Simulation summary

Fe2Ge (P-3m1) was studied in DFT (r2SCAN), where its bulk modulus equals 142 GPa.

Sc5SbTe5 (C2/m) was studied in derived from r²SCAN and from the RPA on formation and cohesion (on r²SCAN's orbitals), where its formation energy difference (RPA − DFT) equals 0.057 eV per atom.

LiFeF3 (Cmc21) was studied in DFT (r2SCAN), where its magnetic moment per atom equals 0.0 μB per atom.

A (11-21)-oriented surface of Cu2ZrSn (P63/mmc) was studied in DFT (r2SCAN), where its surface energy per unit area equals 1.6 J/m^2.

Within DFT (r2SCAN), a (10-10)-oriented surface of ordered CdTe0.2Se0.8 (P3m1) is found to have a surface energy per unit area of 0.3 J/m^2.

Within hybrid DFT (HSE06), CuAsSe (Pbcn) is found to have a calculated lowest direct bandgap of 0.63 eV.

Within hybrid DFT (HSE06), S (Pnnm) is found to have a calculated band gap of 3.1 eV. Measurements on S (Fddd) find a band gap of 2.65 eV (298 K).

Within DFT (r2SCAN), rhombohedral Al4C3 (R-3m) is found to have a crystallographic density Dx of 2.98 g/cm³, an E_hull (compound itself excluded from the hull) of -220 meV atom⁻¹ and an atomization energy per atom of 5.54 eV per atom. Measurements on Al4C3 (R-3m) find a density of 2.95 g/cm³ (hexagonal, 298 K).

Ti3CAs (Cmcm) was studied in DFT (r2SCAN), where its magnetic moment per atom equals 0.0 μB per atom.

Within DFT (r2SCAN), LaCuSi (P63/mmc) is found to have a crystallographic density Dx of 5.94 g/cm³, an E_hull (compound itself excluded from the hull) of -42 meV atom⁻¹, an atomization energy per atom of 4.84 eV per atom and an electronic DOS g(EF) of 0.28 per eV per atom.

NdErFe17 (R3m) was studied in DFT (r2SCAN) (remark: 4f moments left out), where its site magnetic moment (max.) equals 2.92 μ_B, its magnetization equals 1.91 T, its abs(P(EF)) equals 56 % and its E(lowest non-FM order) − E(FM) equals 151 meV per magnetic atom.

Y5Sb4 (I4/m) was studied in DFT (r2SCAN), where its atomic volume equals 32 Å3/atom.